Calculations on monoclinic Na<sub>3</sub>Sc<sub>2</sub>SmTe<sub>6</sub> (space group C2/m, monoclinic) with r2SCAN+rVV10 (remark: 4f levels left out) yield a formation energy relative to the convex hull of 9 meV/atom, a mass density of 5.01 g/cm3 and a heat of formation with spin-orbit effects included of -1.445 eV per atom.